{"formula": "orthorhombic NiLuO₃", "case": "(111) surface plane", "xc": "RPBE", "E_ads(O) from RPBE [eV]": 2.39, "RPBE adsorption energy of OOH [eV]": 3.65, "ΔE(*O) − ΔE(*OOH) (GGA-RPBE) [eV]": -1.26}